Zn₂TeSe (#115) by DFT (LDA) -> energy of mixing ΔE_mix (reference states: ZnSe and ZnTe, both in space group F-43m) 24.56 meV per atom